Computed values

r2SCAN+rVV10 gives C12H9ClMnN8 in P-1 an electrons per atom (filled shells, Mn 3d) of 5.2, a band centre from the valence band top (filled shells, Mn 3d) of -2.14 eV, an electrons per atom (filled shells, C 2p) of 2.6, a band centre from the valence band top (filled shells, C 2p) of -6.17 eV, an electrons per atom (filled shells, N 2p) of 3.3 and a band centre from the valence band top (filled shells, N 2p) of -5.57 eV.
r2SCAN gives Li₂PbTeO₆ in Pnn2 an electrons per atom (filled shells, Pb 6s) of 0.9, a band centre from the valence band top (filled shells, Pb 6s) of -6.97 eV, an electrons per atom (filled shells, Pb 6p) of 0.9, a band centre from the valence band top (filled shells, Pb 6p) of -3.52 eV, an electrons per atom (filled shells, Te 5s) of 0.7 and a band centre from the valence band top (filled shells, Te 5s) of -9.23 eV.
r2SCAN gives NbPd₂Ag in P4/mmm an electrons per atom (filled shells, Nb 4d) of 4.1, a band centre from the Fermi level (filled shells, Nb 4d) of -2.38 eV, an electrons per atom (filled shells, Pd 4d) of 9.3, a band centre from the Fermi level (filled shells, Pd 4d) of -3.11 eV, an electrons per atom (filled shells, Ag 4d) of 9.9 and a band centre from the Fermi level (filled shells, Ag 4d) of -4.44 eV.
r2SCAN gives ScHfCu₂Ge₂ in P3m1 an electrons per atom (filled shells, Sc 3d) of 2.0, a band centre from the Fermi level (filled shells, Sc 3d) of -2.54 eV, an electrons per atom (filled shells, Hf 5d) of 3.2, a band centre from the Fermi level (filled shells, Hf 5d) of -3.08 eV, an electrons per atom (filled shells, Cu 3d) of 9.7 and a band centre from the Fermi level (filled shells, Cu 3d) of -4.03 eV.
r2SCAN gives Cu₃Cr₉Se₁₆ in R3m an electrons per atom (filled shells, Cu 3d) of 9.7, a band centre from the Fermi level (filled shells, Cu 3d) of -2.12 eV, an electrons per atom (filled shells, Cr 3d) of 4.7, a band centre from the Fermi level (filled shells, Cr 3d) of -2.16 eV, an electrons per atom (filled shells, Se 4p) of 4.6 and a band centre from the Fermi level (filled shells, Se 4p) of -3.11 eV.
r2SCAN predicts that Ca₂Pt₄AlGe₃ in P4̄m2 has an electrons per atom (filled shells, Pt 5d) of 9.1, a band centre from the Fermi level (filled shells, Pt 5d) of -3.99 eV, an electrons per atom (filled shells, Al 3p) of 2.2, a band centre from the Fermi level (filled shells, Al 3p) of -3.81 eV, an electrons per atom (filled shells, Ge 4s) of 1.5 and a band centre from the Fermi level (filled shells, Ge 4s) of -9.35 eV.
r2SCAN predicts that Li₂Nd₂Ge₃ in Cmcm has an electrons per atom (filled shells, Nd 5d) of 2.2, a band centre from the Fermi level (filled shells, Nd 5d) of -2.24 eV, an electrons per atom (filled shells, Ge 4s) of 1.4, a band centre from the Fermi level (filled shells, Ge 4s) of -8.49 eV, an electrons per atom (filled shells, Ge 4p) of 3.1 and a band centre from the Fermi level (filled shells, Ge 4p) of -2.37 eV.
r2SCAN predicts that Sc₂CoAl₈ in P4/mmm has an electrons per atom (filled shells, Sc 3d) of 2.2, a band centre from the Fermi level (filled shells, Sc 3d) of -2.16 eV, an electrons per atom (filled shells, Co 3d) of 8.1, a band centre from the Fermi level (filled shells, Co 3d) of -1.99 eV, an electrons per atom (filled shells, Al 3p) of 2.2 and a band centre from the Fermi level (filled shells, Al 3p) of -3.64 eV.
r2SCAN predicts that La₈RuAg₂ in C2/m has an electrons per atom (filled shells, Ag 4d) of 9.7 and a band centre from the Fermi level (filled shells, Ag 4d) of -5.11 eV.
r2SCAN predicts that Hf3N2 in P-3m1 has an electrons per atom (filled shells, Hf 5d) of 2.6, a band centre from the Fermi level (filled shells, Hf 5d) of -3.07 eV, an electrons per atom (filled shells, N 2p) of 4.1 and a band centre from the Fermi level (filled shells, N 2p) of -5.49 eV.
r2SCAN+rVV10 predicts that C₁₀H₁₀Cl₂N₂O₂ in P2₁ has an electrons per atom (filled shells, C 2p) of 2.7, a band centre from the valence band top (filled shells, C 2p) of -5.52 eV, an electrons per atom (filled shells, H 1s) of 0.7, a band centre from the valence band top (filled shells, H 1s) of -6.13 eV, an electrons per atom (filled shells, O 2p) of 4.4 and a band centre from the valence band top (filled shells, O 2p) of -4.69 eV.
r2SCAN predicts that VCoSb in F4̄3m has an electrons per atom (filled shells, V 3d) of 3.9, a band centre from the Fermi level (filled shells, V 3d) of -2.11 eV, an electrons per atom (filled shells, Co 3d) of 8.0, a band centre from the Fermi level (filled shells, Co 3d) of -2.53 eV, an electrons per atom (filled shells, Sb 5s) of 1.6 and a band centre from the Fermi level (filled shells, Sb 5s) of -10.83 eV.